We ran r2SCAN+rVV10 on TiLa3O in Pm-3m and found that its rigidity modulus is 33 GPa and its Young's modulus (Y) is 84 GPa.
When Cd2GeSiAs4 in I-4 is calculated with r2SCAN, the mass per unit volume is 5.28 g/cm3, the decomposition energy (negative if stable) is 0 meV atom⁻¹ and the cohesive energy per atom is 2.95 eV per atom.
When Ti2MgO4 in Cc is calculated with r2SCAN+U, the rigidity modulus is 76 GPa and the Young's modulus (Y) is 197 GPa.
We ran r2SCAN on rock-salt BaTe (temperature: 300) and found that its largest eigenvalue of κ_lat (r2SCAN, phonon BTE, T = 300 K) is 8.32 W/(m·K), its lattice contribution to the thermal conductivity at 300 K (directional average, single isotope per element, r2SCAN + BTE) is 8.54 W/(m·K), its four-phonon contribution to the total scattering rate of heat-carrying phonons at 300 K (BTE, r2SCAN) is 22.0 %, its phonon mean free path at 50% cumulative lattice thermal conductivity at 300 K (BTE, r2SCAN) is 37.6 nm, its κL along a at 300 K (BTE, r2SCAN) is 8.32 W/(m·K) and its lattice thermal cond. κ_latt ∥ b (T = 300 K, r2SCAN, Boltzmann eq.) is 8.32 W/(m·K).
When Zn2BaO3 in Cmc2_1 is calculated with r2SCAN, the rigidity modulus is 30 GPa and the Young's modulus (Y) is 83 GPa.
We ran HSE06 on Mg4ZnO5 in I4/m and found that its magnetic moment per atom is 0.00 μ_B/atom.
We ran Meep, on r2SCAN+rVV10 on Mo3InSe3 in P6_3/m and found that its wire-grid extinction ratio (ER) at λ = 193 nm is 15.9 dB and its wire-grid transmittance T at λ = 193 nm is 31 %.
When NiGa2Se4 in P-3m1 is calculated with r2SCAN with the gap of HSE06, with independent particles, the Im(ñ) of the film at 193 nm is 1.91, the film RI at 193 nm is 2.21 and the layer thickness d (OD = 3, λ = 193 nm) is 55 nm.